We ran MACE-MPA-0 (machine-learned potential) on Zr8NbMoGa6 (space group No. 121) and found that its bulk modulus K is 108 GPa.